1. gas-phase dissociative ionization e⁻ + SeEtF → SeF + C2H5⁺ + 2 e⁻: CCSD(T)//ωB97X-D3(BJ) (remark: not checked against measurements) thermodynamic threshold energy at 0 K 10.79 eV